Relaxed structures from a DFT study of interstitial O near the interface of SiO2 on 4H-SiC(11-20)

They can include metastable forms and reference structures, such as a clean host or a free molecule. Learned potentials proposed many of the starting structures, and made any amorphous part.

A periodic cell (C80H4O58Si106, charge +2), relaxed in r2SCAN:
248
Lattice="10.6618 0 0 0 10.0772 0 0.455 0.5969 26.1351" pbc="T T T"
C 4.439 7.062 0.479
Si 2.781 0.156 0.612
C 8.035 1.971 0.551
C 2.81 2.07 0.581
Si 4.534 5.156 0.619
Si 6.258 2.557 0.736
C 6.258 4.411 0.718
Si 8.079 0.087 0.813
Si 1.011 2.657 0.759
C 0.895 4.549 0.757
Si 9.854 5.338 0.758
C 9.968 7.219 0.783
C 1.043 9.519 0.783
Si 1.108 7.672 0.906
C 6.643 8.902 1.29
O 6.943 6.582 1.681
Si 9.001 2.685 2.144
Si 3.694 2.656 2.177
C 3.679 4.561 2.202
C 8.976 4.602 2.248
Si 7.161 5.008 2.197
Si 3.74 7.706 2.166
C 7.2 7.827 2.216
C 3.68 9.601 2.187
Si 5.474 0.057 2.339
Si 0.176 0.237 2.269
C 5.457 1.957 2.291
C 0.132 2.101 2.277
Si 1.894 5.166 2.263
Si 9.157 7.918 2.313
C 9.096 9.753 2.321
C 1.986 7.039 2.353
C 4.633 7.132 3.742
Si 2.825 0.186 3.771
Si 8.151 0.246 3.848
C 2.798 2.079 3.75
C 8.133 2.116 3.76
Si 1.016 2.712 3.807
Si 6.34 2.667 3.807
C 1.004 4.59 3.812
C 6.334 4.579 3.792
Si 4.569 5.22 3.752
Si 9.886 5.217 3.791
C 9.915 7.129 3.81
Si 1.065 7.738 3.828
C 1.056 9.63 3.794
Si 6.344 7.88 3.94
C 6.356 9.717 3.934
Si 0.156 0.197 5.343
C 0.134 2.087 5.344
Si 3.678 2.722 5.309
Si 9.023 2.724 5.32
C 3.684 4.611 5.308
C 9.015 4.61 5.337
Si 1.908 5.231 5.337
Si 7.239 5.225 5.328
C 7.268 7.123 5.346
Si 3.707 7.758 5.313
C 3.7 9.645 5.328
Si 5.456 0.24 5.417
C 5.454 2.115 5.366
C 1.931 7.125 5.355
Si 9.042 7.761 5.358
C 9.037 9.648 5.354
C 4.594 7.13 6.847
Si 2.803 0.199 6.87
Si 8.14 0.204 6.894
C 2.799 2.093 6.854
C 8.131 2.097 6.865
Si 1.022 2.715 6.883
Si 6.355 2.729 6.891
C 1.027 4.603 6.879
C 6.358 4.612 6.874
Si 4.58 5.235 6.855
Si 9.915 5.237 6.874
C 9.928 7.132 6.881
Si 1.042 7.757 6.89
Si 6.365 7.76 6.896
C 1.033 9.643 6.882
C 6.364 9.647 6.912
Si 5.471 0.199 8.439
Si 10.802 0.201 8.424
C 5.465 2.094 8.426
C 10.795 2.093 8.428
Si 3.687 2.715 8.395
Si 9.022 2.719 8.41
C 3.697 4.603 8.399
C 9.028 4.606 8.408
Si 1.922 5.235 8.415
Si 7.255 5.239 8.41
C 1.931 7.13 8.415
C 7.265 7.13 8.411
Si 3.704 7.755 8.395
Si 9.04 7.758 8.42
C 3.696 9.643 8.406
C 9.029 9.645 8.421
C 2.794 2.085 9.926
Si 4.594 5.233 9.937
Si 9.928 5.237 9.941
C 4.604 7.124 9.916
C 9.936 7.13 9.946
Si 6.378 7.755 9.947
Si 2.801 10.27 9.947
C 8.128 2.091 9.952
Si 1.02 2.719 9.971
Si 6.355 2.718 9.96
C 1.039 4.603 9.959
C 6.37 4.603 9.952
Si 1.045 7.757 9.953
C 1.026 9.648 9.961
C 6.36 9.643 9.966
Si 8.136 10.274 9.958
Si 3.716 7.738 11.45
C 5.45 2.089 11.508
C 10.783 2.106 11.542
Si 3.675 2.709 11.45
Si 9.012 2.72 11.486
C 3.708 4.588 11.476
C 9.047 4.604 11.478
Si 1.94 5.237 11.493
Si 7.273 5.233 11.481
C 1.944 7.129 11.477
C 7.297 7.126 11.467
Si 9.067 7.76 11.489
C 3.692 9.628 11.484
C 9.022 9.647 11.488
Si 5.456 10.273 11.495
Si 10.796 10.284 11.507
C 2.748 2.058 12.939
C 4.668 7.062 12.918
C 8.091 2.066 13.029
Si 6.341 2.716 13.039
C 6.391 4.588 13.04
Si 4.613 5.185 13.016
Si 9.966 5.258 12.996
C 9.969 7.14 13.03
Si 1.088 7.77 13.029
Si 6.406 7.756 12.981
C 1.013 9.646 13.041
C 6.324 9.648 13.022
Si 8.105 10.247 13.026
Si 2.779 10.258 13.015
Si 1.023 2.755 13.093
C 1.096 4.647 13.068
Si 3.885 7.692 14.424
Si 3.559 2.633 14.459
Si 8.984 2.759 14.475
C 9.057 4.634 14.503
Si 7.311 5.317 14.519
C 2.099 7.237 14.536
C 7.279 7.175 14.525
C 3.731 9.555 14.516
C 9.002 9.579 14.507
C 5.369 2.047 14.627
C 10.732 2.057 14.627
C 3.742 4.522 14.601
Si 2.005 5.353 14.617
Si 9.042 7.721 14.564
Si 5.494 10.222 14.62
Si 10.716 10.237 14.553
H 8.517 9.957 15.416
H 2.885 2.114 15.665
O 0.98 5.073 15.844
O 4.774 7.268 15.756
O 3.078 9.507 15.819
O 5.507 2.71 15.877
O 6.455 5.004 15.876
O 9.724 6.941 15.881
O 0.583 9.481 15.9
O 6.218 9.465 15.878
O 0.329 2.446 16.032
O 8.442 2.367 15.983
Si 4.992 4.326 16.004
Si 10.034 5.33 15.952
Si 6.315 7.815 16.007
Si 1.803 8.42 15.978
Si 9.665 2.818 16.988
O 9.612 4.44 17.249
O 1.715 7.552 17.313
O 4.345 4.618 17.427
O 6.96 7.454 17.442
O 9.61 2.059 18.371
Si 1.807 7.725 18.916
Si 7.193 8.094 18.931
Si 4.549 4.179 18.968
O 8.673 8.765 18.98
O 5.908 9.071 19.133
O 3.954 2.709 19.155
O 3.396 7.938 19.155
O 6.124 4.172 19.303
O 0.724 8.88 19.284
O 3.668 10.343 19.614
O 1.445 6.397 19.773
Si 4.444 8.97 19.82
O 3.771 5.186 19.929
Si 9.284 2.023 19.954
Si 9.933 9.122 19.962
O 7.144 7.038 20.141
Si 3.249 1.685 20.164
O 1.658 1.942 20.184
O 7.731 2.326 20.25
O 9.725 0.565 20.437
Si 6.856 3.62 20.642
O 10.124 3.117 20.787
Si 2.46 5.606 20.768
Si 0.971 2.897 21.297
O 7.724 4.808 21.283
O 9.94 8.268 21.331
O 1.703 4.332 21.389
O 4.623 8.568 21.371
Si 7.183 6.294 21.575
O 3.651 1.819 21.721
O 5.751 3.281 21.754
O 3.017 6.528 21.977
O 5.694 6.338 22.237
Si 4.392 7.3 22.34
Si 4.946 2.178 22.587
O 8.215 6.922 22.648
O 5.851 0.86 22.73
Si 9.096 8.268 22.697
O 1.02 2.2 22.777
O 8.113 9.55 22.771
Si 7.101 10.469 23.621
O 4.23 7.869 23.84
O 7.879 1.761 24.043
O 4.494 2.763 24.024
O 9.937 3.52 24.035
O 10.114 8.272 23.971
Si 0.813 3.015 24.156
O 2.166 3.939 24.322
O 7.558 4.354 24.404
Si 8.545 3.06 24.731
O 6.427 9.603 24.818
Si 3.6 3.597 25.068
O 7.286 7.203 25.184
Si 3.76 8.329 25.286
Si 7.709 5.636 25.416
Si 10.243 8.946 25.419
O 3.781 9.978 25.45
O 4.269 5.034 25.455
O 9.326 5.615 25.645
O 2.273 7.759 25.644
O 0.849 10 25.594
O 9.003 9.976 25.6
O 0.736 2.429 25.675
H 5.961 2.542 25.764
H 1.868 5.535 26.012
Si 6.493 8.445 25.96

A periodic cell (C80H4O58Si106, charge +1, net moment 1 μB), relaxed in r2SCAN:
248
Lattice="10.6618 0 0 0 10.0772 0 0.455 0.5969 26.1351" pbc="T T T"
C 4.487 7.077 0.492
Si 2.796 0.14 0.626
C 8.06 1.967 0.562
C 2.837 2.05 0.588
Si 4.576 5.184 0.645
Si 9.948 5.293 0.74
C 10.092 7.166 0.715
Si 8.071 0.042 0.806
Si 1.038 2.604 0.77
Si 6.317 2.654 0.782
C 0.961 4.495 0.764
C 6.35 4.564 0.788
C 1.071 9.492 0.767
Si 1.18 7.647 0.871
C 6.569 8.989 1.265
O 7.714 6.835 1.919
Si 9.031 2.648 2.144
Si 3.707 2.657 2.186
C 3.713 4.561 2.209
C 9.063 4.555 2.241
Si 7.307 5.086 2.25
Si 3.746 7.706 2.195
Si 9.253 7.739 2.231
C 3.671 9.603 2.208
Si 5.442 0.093 2.334
Si 0.158 0.153 2.263
C 0.137 2.029 2.272
C 5.47 1.995 2.281
Si 1.928 5.147 2.276
C 2.004 7.02 2.348
C 6.841 7.929 2.256
C 9.06 9.598 2.298
C 8.144 2.076 3.742
Si 2.809 0.17 3.781
Si 8.124 0.185 3.833
C 2.807 2.065 3.75
Si 1.023 2.672 3.809
Si 6.36 2.677 3.804
C 1.036 4.554 3.815
C 6.375 4.622 3.783
Si 4.579 5.223 3.773
Si 9.93 5.175 3.808
C 4.552 7.118 3.799
C 9.936 7.08 3.799
Si 1.072 7.712 3.832
C 1.046 9.6 3.797
C 6.304 9.736 3.937
Si 6.234 7.888 3.965
Si 0.142 0.172 5.344
C 0.135 2.064 5.341
Si 3.679 2.715 5.318
Si 9.023 2.696 5.318
C 3.695 4.598 5.314
C 9.023 4.588 5.333
Si 7.251 5.231 5.344
C 7.249 7.128 5.325
Si 3.665 7.746 5.347
Si 9.027 7.743 5.336
C 3.679 9.64 5.34
C 9.023 9.626 5.343
Si 5.433 0.252 5.424
C 5.458 2.132 5.361
Si 1.917 5.21 5.351
C 1.906 7.105 5.37
Si 2.786 0.189 6.88
Si 8.128 0.189 6.89
C 2.795 2.083 6.855
C 8.128 2.084 6.858
Si 1.018 2.7 6.889
Si 6.354 2.727 6.897
C 1.026 4.587 6.881
C 6.362 4.61 6.876
Si 4.581 5.228 6.869
Si 9.914 5.221 6.88
C 4.582 7.124 6.858
C 9.905 7.116 6.869
Si 1.018 7.741 6.897
Si 6.354 7.756 6.893
C 1.016 9.628 6.884
C 6.348 9.646 6.908
Si 5.46 0.194 8.442
C 5.461 2.089 8.423
C 10.79 2.082 8.428
Si 3.682 2.707 8.404
Si 9.016 2.707 8.414
C 3.693 4.595 8.401
C 9.024 4.596 8.407
Si 1.917 5.223 8.424
Si 7.251 5.233 8.42
C 1.917 7.119 8.415
C 7.251 7.126 8.408
Si 3.692 7.747 8.405
Si 9.024 7.748 8.417
C 3.683 9.635 8.409
C 9.015 9.635 8.416
Si 10.789 10.266 8.428
C 2.789 2.078 9.928
C 8.121 2.084 9.948
Si 4.587 5.224 9.948
Si 9.92 5.227 9.946
C 4.591 7.117 9.919
C 9.924 7.121 9.941
Si 6.365 7.749 9.949
Si 1.015 2.707 9.98
Si 6.346 2.709 9.972
C 1.032 4.594 9.959
C 6.363 4.597 9.951
Si 1.032 7.748 9.957
C 1.013 9.639 9.961
C 6.347 9.637 9.964
Si 2.79 10.262 9.953
Si 8.123 10.266 9.958
C 5.446 2.086 11.509
C 10.775 2.098 11.538
Si 3.67 2.699 11.465
Si 9.006 2.71 11.491
C 3.699 4.581 11.478
C 9.037 4.598 11.475
Si 1.932 5.227 11.5
Si 7.261 5.226 11.489
C 1.931 7.121 11.476
C 7.283 7.123 11.464
Si 3.705 7.732 11.454
Si 9.052 7.754 11.487
C 3.679 9.622 11.484
C 9.01 9.64 11.485
Si 5.443 10.272 11.498
Si 10.783 10.277 11.509
C 2.737 2.053 12.941
C 4.655 7.053 12.916
C 8.087 2.065 13.017
C 6.382 4.588 13.038
Si 4.601 5.177 13.024
Si 9.954 5.249 12.995
C 9.956 7.132 13.025
Si 1.074 7.761 13.03
Si 6.388 7.758 12.978
C 1 9.638 13.04
C 6.308 9.648 13.022
Si 8.086 10.246 13.022
Si 2.766 10.251 13.021
Si 1.02 2.742 13.097
Si 6.334 2.707 13.068
C 1.083 4.638 13.069
Si 3.861 7.696 14.414
Si 3.57 2.611 14.468
Si 8.974 2.749 14.467
C 9.041 4.628 14.499
Si 7.293 5.318 14.516
C 2.079 7.219 14.534
C 7.266 7.176 14.518
C 3.725 9.538 14.504
C 8.99 9.575 14.5
C 5.358 2.056 14.595
C 10.718 2.051 14.625
C 3.727 4.516 14.604
Si 1.994 5.342 14.62
Si 9.025 7.719 14.556
Si 5.451 10.238 14.615
Si 10.699 10.231 14.55
H 8.496 9.949 15.406
H 2.864 2.103 15.66
O 4.759 7.27 15.747
O 0.963 5.062 15.845
O 3.06 9.488 15.827
O 5.464 2.715 15.906
O 6.441 5.022 15.877
Si 10.018 5.325 15.942
O 9.706 6.937 15.877
O 0.562 9.466 15.897
O 6.199 9.475 15.867
O 0.317 2.437 16.04
O 8.427 2.363 15.979
Si 4.99 4.31 16
Si 6.294 7.826 15.986
Si 1.789 8.409 15.963
Si 9.651 2.818 16.974
O 9.594 4.44 17.246
O 1.698 7.548 17.312
O 4.355 4.654 17.431
O 6.944 7.476 17.432
O 9.594 2.07 18.37
Si 1.806 7.75 18.902
Si 7.194 8.125 18.904
Si 4.566 4.218 18.961
O 8.672 8.807 18.951
O 3.396 7.967 19.148
O 5.911 9.101 19.135
O 4.009 2.733 19.169
O 6.138 4.236 19.324
O 0.73 8.914 19.274
O 3.665 10.37 19.627
O 1.446 6.438 19.789
Si 4.445 8.997 19.81
Si 9.284 2.046 19.949
O 3.764 5.203 19.934
Si 9.932 9.151 19.936
O 7.173 7.081 20.132
Si 3.274 1.724 20.164
O 1.686 1.998 20.177
O 7.735 2.364 20.267
O 9.728 0.587 20.438
Si 6.872 3.669 20.65
O 10.133 3.137 20.781
Si 2.463 5.64 20.772
Si 0.98 2.934 21.291
O 7.756 4.85 21.289
O 9.928 8.272 21.295
O 1.694 4.376 21.404
O 4.627 8.594 21.364
Si 7.199 6.335 21.561
O 3.673 1.858 21.724
O 5.77 3.341 21.772
O 3.027 6.555 21.986
O 5.703 6.351 22.204
Si 4.41 7.321 22.327
Si 4.976 2.214 22.581
O 5.901 0.904 22.679
O 8.191 6.983 22.665
Si 9.116 8.303 22.677
O 1.037 2.227 22.767
O 8.174 9.615 22.755
Si 7.139 10.518 23.588
O 4.302 7.878 23.838
O 10.152 8.282 23.934
O 4.535 2.752 24.04
O 9.967 3.538 24.048
O 7.889 1.808 24.058
Si 0.846 3.028 24.155
O 2.215 3.935 24.329
O 7.589 4.405 24.457
Si 8.575 3.092 24.76
O 6.444 9.63 24.755
Si 3.644 3.587 25.09
O 7.398 7.289 25.294
Si 3.817 8.328 25.283
Si 7.781 5.7 25.449
Si 10.285 8.933 25.396
O 4.349 5.012 25.485
O 3.825 9.974 25.461
O 9.396 5.613 25.637
O 2.346 7.731 25.614
O 9.023 9.936 25.594
O 0.886 9.983 25.569
O 0.767 2.413 25.66
H 5.993 2.782 25.766
Si 6.495 8.528 25.941
H 1.95 5.474 26.027

A periodic cell (C80H4O58Si106, charge +1, net moment 1 μB), relaxed in r2SCAN:
248
Lattice="10.6618 0 0 0 10.0772 0 0.455 0.5969 26.1351" pbc="T T T"
C 4.547 7.1 0.529
Si 2.838 0.189 0.623
C 2.83 2.103 0.593
C 8.08 2.085 0.551
Si 4.552 5.201 0.659
Si 9.885 5.382 0.726
C 10.106 7.242 0.653
Si 8.165 0.234 0.78
Si 1.028 2.684 0.766
Si 6.307 2.672 0.805
C 0.909 4.57 0.755
C 6.318 4.573 0.801
Si 1.2 7.702 0.849
C 1.113 9.554 0.751
C 6.681 9.315 1.318
C 7.29 7.971 1.358
Si 9.006 2.754 2.146
Si 9.144 7.951 2.057
Si 0.201 0.258 2.246
Si 3.692 2.686 2.195
C 3.676 4.584 2.215
C 8.96 4.699 2.238
Si 3.752 7.732 2.203
C 3.692 9.628 2.213
C 5.459 2.014 2.31
C 0.133 2.136 2.27
Si 1.893 5.196 2.268
Si 7.151 5.158 2.323
C 1.997 7.066 2.335
C 9.132 9.78 2.276
Si 5.454 0.124 2.362
O 6.827 6.923 2.501
C 8.123 2.113 3.737
C 9.836 7.173 3.697
Si 2.811 0.192 3.78
Si 8.159 0.215 3.807
C 2.789 2.09 3.752
Si 1.007 2.731 3.811
Si 6.336 2.681 3.829
C 0.989 4.614 3.807
C 6.306 4.578 3.84
Si 4.527 5.212 3.795
Si 9.872 5.265 3.783
C 4.53 7.116 3.81
Si 1.016 7.759 3.789
C 1.049 9.648 3.781
C 6.372 9.593 3.887
Si 6.245 7.731 3.955
Si 0.141 0.198 5.333
C 0.123 2.091 5.334
Si 3.667 2.702 5.321
Si 9.012 2.72 5.312
C 3.655 4.593 5.328
C 9.003 4.612 5.322
Si 1.878 5.233 5.347
C 1.862 7.128 5.341
Si 3.633 7.751 5.341
Si 9.003 7.766 5.306
C 3.681 9.638 5.33
C 9.021 9.65 5.334
Si 5.456 0.182 5.398
C 5.45 2.072 5.355
Si 7.224 5.212 5.369
C 7.233 7.104 5.357
C 9.886 7.13 6.845
Si 2.785 0.192 6.876
Si 8.125 0.195 6.881
C 2.781 2.085 6.856
C 8.118 2.091 6.853
Si 1.005 2.711 6.886
Si 6.338 2.704 6.895
C 1.003 4.599 6.879
C 6.332 4.591 6.887
Si 4.554 5.224 6.874
Si 9.892 5.234 6.872
C 4.555 7.121 6.854
Si 6.335 7.745 6.903
Si 0.998 7.754 6.883
C 1.011 9.641 6.873
C 6.349 9.631 6.907
Si 10.781 0.194 8.421
C 5.447 2.082 8.424
C 10.777 2.087 8.423
Si 3.668 2.706 8.405
Si 9.004 2.712 8.41
C 3.673 4.594 8.406
C 9.007 4.6 8.401
Si 1.898 5.228 8.421
Si 7.231 5.224 8.424
C 1.898 7.124 8.404
C 7.235 7.117 8.41
Si 3.674 7.745 8.402
Si 9.008 7.75 8.403
C 3.674 9.633 8.405
C 9.007 9.638 8.408
Si 5.45 10.265 8.437
C 2.777 2.077 9.927
C 8.11 2.085 9.944
Si 4.571 5.222 9.949
Si 9.905 5.228 9.941
C 4.578 7.116 9.916
C 9.91 7.123 9.929
Si 1.018 7.75 9.949
Si 6.352 7.746 9.948
Si 2.78 10.262 9.95
Si 1.003 2.709 9.976
Si 6.334 2.706 9.971
C 1.017 4.596 9.956
C 6.347 4.593 9.955
C 1.003 9.641 9.954
C 6.338 9.634 9.959
Si 8.114 10.266 9.952
C 5.435 2.084 11.508
C 10.765 2.098 11.533
Si 3.659 2.698 11.464
Si 8.995 2.71 11.487
C 3.686 4.579 11.479
C 9.026 4.597 11.471
Si 1.92 5.227 11.497
Si 7.249 5.224 11.488
C 1.919 7.121 11.469
C 7.272 7.121 11.46
Si 3.693 7.731 11.451
Si 9.041 7.753 11.479
C 3.669 9.621 11.48
C 9 9.639 11.479
Si 5.434 10.27 11.494
Si 10.774 10.277 11.504
C 2.728 2.052 12.94
C 4.645 7.052 12.912
C 8.078 2.064 13.015
C 6.372 4.586 13.038
Si 4.591 5.176 13.026
Si 9.945 5.248 12.99
C 9.947 7.131 13.017
Si 1.066 7.76 13.024
Si 6.378 7.756 12.973
C 0.991 9.637 13.035
C 6.3 9.647 13.017
Si 2.757 10.25 13.017
Si 8.078 10.245 13.017
Si 1.011 2.741 13.09
Si 6.324 2.705 13.066
C 1.074 4.637 13.065
Si 3.855 7.695 14.412
Si 3.561 2.61 14.468
Si 8.968 2.747 14.464
C 9.034 4.627 14.495
Si 7.285 5.316 14.513
C 2.072 7.218 14.528
C 7.259 7.175 14.51
Si 9.017 7.719 14.548
C 3.717 9.537 14.5
C 8.982 9.574 14.495
Si 10.693 10.229 14.547
C 10.713 2.049 14.615
C 5.35 2.055 14.592
C 3.72 4.514 14.609
Si 1.987 5.341 14.616
Si 5.443 10.237 14.61
H 8.489 9.946 15.401
H 2.859 2.098 15.66
O 4.756 7.271 15.745
O 0.955 5.066 15.841
O 3.053 9.485 15.823
O 5.461 2.71 15.904
O 6.437 5.021 15.875
Si 10.011 5.329 15.936
O 9.7 6.939 15.869
O 0.556 9.459 15.893
O 6.193 9.476 15.862
O 0.323 2.445 16.023
O 8.432 2.36 15.981
Si 4.987 4.305 16.006
Si 6.293 7.828 15.979
Si 1.784 8.403 15.96
Si 9.663 2.824 16.965
O 9.591 4.444 17.241
O 1.71 7.535 17.308
O 4.372 4.641 17.448
O 6.966 7.479 17.415
O 9.644 2.075 18.359
Si 1.845 7.754 18.896
Si 7.235 8.11 18.891
O 8.712 8.798 18.943
Si 4.582 4.219 18.982
O 3.438 7.976 19.115
O 5.961 9.092 19.142
O 3.989 2.755 19.215
O 0.774 8.927 19.252
O 6.149 4.192 19.352
O 3.722 10.376 19.607
O 1.496 6.462 19.817
Si 4.486 8.994 19.797
Si 9.332 2.052 19.937
O 3.818 5.24 19.949
Si 9.978 9.162 19.915
O 7.216 7.035 20.092
Si 3.302 1.701 20.195
O 1.712 1.957 20.22
O 7.781 2.339 20.247
O 9.773 0.595 20.423
Si 6.896 3.616 20.666
O 10.174 3.147 20.773
Si 2.514 5.655 20.794
Si 1.015 2.936 21.3
O 7.762 4.809 21.301
O 9.989 8.311 21.285
O 1.75 4.37 21.395
O 4.649 8.596 21.353
Si 7.245 6.313 21.535
O 3.714 1.789 21.756
O 5.843 3.21 21.807
O 3.081 6.553 22.023
O 5.758 6.372 22.198
Si 4.464 7.338 22.342
Si 4.989 2.154 22.649
O 8.296 6.946 22.585
Si 9.145 8.308 22.644
O 1.061 2.246 22.784
O 8.13 9.567 22.753
O 5.839 0.813 22.912
Si 7.163 10.439 23.698
O 4.38 7.929 23.845
O 10.166 8.353 23.911
O 4.516 2.807 24.048
O 9.958 3.539 24.028
O 7.923 1.744 24.102
Si 0.843 3.054 24.162
O 2.194 3.982 24.342
O 7.554 4.308 24.431
Si 8.587 3.062 24.755
O 6.627 9.518 24.937
O 7.198 7.042 24.972
Si 3.628 3.637 25.096
Si 3.911 8.39 25.296
Si 7.736 5.588 25.408
Si 10.351 9.022 25.355
O 4.319 5.068 25.484
O 0.981 10.037 25.52
O 3.914 10.034 25.472
O 9.345 5.644 25.622
O 2.433 7.796 25.623
O 9.131 10.062 25.612
O 0.751 2.462 25.676
H 5.985 2.775 25.797
Si 6.66 8.241 25.945
H 1.886 5.567 26.016

A periodic cell (C80H4O58Si106), relaxed in r2SCAN:
248
Lattice="10.6618 0 0 0 10.0772 0 0.455 0.5969 26.1351" pbc="T T T"
C 4.455 7.064 0.484
Si 2.799 0.148 0.63
C 8.053 1.969 0.555
C 2.825 2.069 0.589
Si 4.552 5.159 0.63
Si 6.275 2.547 0.749
C 6.268 4.399 0.719
Si 8.086 0.063 0.818
Si 1.028 2.659 0.776
C 0.911 4.548 0.764
Si 9.868 5.344 0.769
C 9.997 7.219 0.775
C 1.068 9.517 0.788
Si 1.126 7.669 0.907
C 6.67 8.95 1.313
O 6.915 6.565 1.688
Si 9.015 2.685 2.146
Si 3.714 2.653 2.188
C 3.694 4.558 2.208
Si 7.167 5.02 2.197
Si 3.756 7.704 2.177
C 3.69 9.601 2.203
Si 0.189 0.231 2.271
C 5.47 1.952 2.296
C 0.148 2.099 2.282
C 8.989 4.603 2.253
Si 1.911 5.168 2.272
C 7.271 7.811 2.273
Si 9.146 7.91 2.305
C 9.121 9.756 2.318
Si 5.489 10.112 2.336
C 2.002 7.037 2.356
C 4.646 7.13 3.749
Si 2.833 0.178 3.775
Si 8.161 0.236 3.841
C 2.811 2.076 3.756
C 8.148 2.111 3.76
Si 1.03 2.71 3.812
Si 6.353 2.663 3.811
C 1.019 4.587 3.817
C 6.349 4.57 3.797
Si 4.589 5.224 3.757
Si 9.899 5.222 3.794
C 9.941 7.128 3.811
Si 1.074 7.734 3.831
C 1.069 9.629 3.801
Si 6.374 7.876 3.913
C 6.362 9.72 3.944
Si 0.165 0.19 5.343
C 0.147 2.083 5.346
Si 3.693 2.72 5.312
Si 9.034 2.72 5.319
C 3.698 4.609 5.31
C 9.03 4.607 5.339
Si 1.923 5.23 5.34
Si 7.253 5.226 5.329
Si 3.723 7.751 5.309
C 3.71 9.641 5.332
Si 5.467 0.236 5.415
C 5.465 2.113 5.372
C 1.947 7.124 5.36
C 7.278 7.122 5.355
Si 9.052 7.753 5.351
C 9.047 9.644 5.355
Si 2.814 0.193 6.869
Si 8.15 0.198 6.89
C 2.81 2.09 6.856
C 8.143 2.094 6.865
Si 1.034 2.711 6.884
Si 6.366 2.726 6.892
C 1.04 4.6 6.881
C 6.372 4.609 6.876
Si 4.594 5.233 6.858
Si 9.927 5.234 6.875
C 4.606 7.127 6.851
C 9.939 7.128 6.881
Si 1.054 7.752 6.888
Si 6.38 7.754 6.89
C 1.043 9.639 6.885
C 6.373 9.644 6.916
Si 0.15 0.196 8.423
Si 5.482 0.195 8.437
C 5.478 2.091 8.428
C 10.807 2.09 8.43
Si 3.699 2.711 8.399
Si 9.032 2.715 8.411
C 3.709 4.6 8.4
C 9.04 4.603 8.409
Si 1.934 5.231 8.417
Si 7.266 5.236 8.413
C 1.942 7.126 8.416
C 7.274 7.128 8.415
Si 3.716 7.75 8.393
Si 9.049 7.754 8.417
C 3.706 9.639 8.408
C 9.038 9.642 8.421
C 2.807 2.082 9.928
Si 4.604 5.227 9.941
Si 9.937 5.231 9.942
C 4.613 7.121 9.917
C 9.946 7.126 9.946
Si 6.388 7.752 9.946
Si 2.811 10.266 9.947
C 8.139 2.089 9.951
Si 1.033 2.712 9.975
Si 6.364 2.712 9.968
C 1.05 4.599 9.959
C 6.38 4.6 9.952
Si 1.054 7.752 9.952
C 1.034 9.644 9.962
C 6.368 9.64 9.967
Si 8.145 10.27 9.956
Si 3.726 7.735 11.448
C 5.464 2.089 11.511
C 10.794 2.102 11.539
Si 3.688 2.701 11.46
Si 9.024 2.713 11.488
C 3.717 4.584 11.477
C 9.056 4.601 11.476
Si 1.95 5.231 11.496
Si 7.279 5.229 11.485
C 1.951 7.125 11.476
C 7.304 7.125 11.467
Si 9.073 7.757 11.486
C 3.699 9.625 11.483
C 9.029 9.643 11.488
Si 5.464 10.274 11.495
Si 10.804 10.28 11.506
C 2.755 2.054 12.94
C 4.674 7.055 12.915
C 8.105 2.068 13.019
C 6.401 4.59 13.039
Si 4.62 5.179 13.02
Si 9.972 5.251 12.992
C 9.976 7.134 13.027
Si 1.094 7.763 13.027
Si 6.408 7.759 12.977
C 1.019 9.64 13.04
C 6.328 9.65 13.023
Si 8.106 10.248 13.021
Si 2.785 10.252 13.017
Si 1.038 2.744 13.094
Si 6.352 2.708 13.066
C 1.102 4.64 13.068
Si 3.88 7.697 14.411
Si 3.588 2.612 14.464
Si 8.993 2.751 14.466
C 9.059 4.63 14.5
Si 7.31 5.319 14.515
C 2.099 7.221 14.534
C 7.285 7.178 14.519
C 3.744 9.539 14.504
C 9.009 9.576 14.502
Si 10.719 10.233 14.547
C 5.377 2.056 14.593
C 10.737 2.053 14.624
C 3.746 4.517 14.602
Si 2.013 5.343 14.616
Si 9.044 7.72 14.555
Si 5.47 10.238 14.613
H 8.517 9.95 15.407
H 2.886 2.105 15.658
O 4.777 7.271 15.747
O 0.981 5.063 15.843
O 3.079 9.488 15.828
O 5.483 2.714 15.906
O 6.458 5.023 15.877
Si 10.037 5.326 15.94
O 9.723 6.938 15.878
O 0.582 9.468 15.895
O 6.216 9.476 15.869
O 0.337 2.438 16.041
O 8.448 2.365 15.981
Si 5.007 4.309 16
Si 6.313 7.827 15.987
Si 1.808 8.409 15.962
Si 9.671 2.818 16.977
O 9.615 4.441 17.246
O 1.707 7.547 17.31
O 4.366 4.642 17.43
O 6.962 7.471 17.431
O 9.616 2.07 18.371
Si 1.812 7.729 18.904
Si 7.2 8.095 18.918
Si 4.565 4.197 18.96
O 8.68 8.77 18.983
O 3.399 7.956 19.145
O 5.92 9.076 19.141
O 3.95 2.738 19.172
O 6.137 4.168 19.314
O 0.731 8.882 19.288
O 3.694 10.362 19.6
O 1.462 6.403 19.773
Si 4.452 8.98 19.813
O 3.801 5.214 19.93
Si 9.301 2.033 19.952
Si 9.94 9.128 19.965
O 7.155 7.033 20.127
Si 3.267 1.693 20.171
O 1.674 1.931 20.2
O 7.75 2.334 20.262
O 9.739 0.574 20.433
Si 6.866 3.622 20.654
O 10.147 3.124 20.785
Si 2.483 5.615 20.765
Si 0.991 2.899 21.305
O 7.728 4.816 21.289
O 9.947 8.281 21.337
O 1.734 4.33 21.373
O 4.618 8.58 21.366
Si 7.191 6.307 21.571
O 3.675 1.806 21.727
O 5.765 3.269 21.764
O 3.026 6.536 21.979
O 5.7 6.354 22.224
Si 4.398 7.317 22.347
Si 4.964 2.169 22.608
O 8.223 6.938 22.637
Si 9.108 8.282 22.71
O 5.863 0.851 22.762
O 1.04 2.208 22.783
O 8.126 9.563 22.779
Si 7.118 10.464 23.662
O 4.239 7.886 23.838
O 7.883 1.772 24.05
O 4.5 2.77 24.028
O 9.949 3.507 24.033
O 10.137 8.277 23.969
Si 0.826 3.016 24.171
O 2.182 3.939 24.323
O 7.582 4.362 24.406
Si 8.559 3.062 24.757
O 6.451 9.582 24.841
Si 3.612 3.598 25.088
O 7.31 7.205 25.198
Si 3.788 8.333 25.302
Si 7.726 5.637 25.435
Si 10.267 8.955 25.426
O 4.28 5.037 25.46
O 3.808 9.983 25.458
O 2.299 7.762 25.642
O 0.881 9.999 25.588
O 9.035 9.99 25.58
O 0.753 2.433 25.684
O 9.346 5.602 25.651
H 5.978 2.531 25.775
H 1.885 5.54 26.023
Si 6.531 8.443 26.025
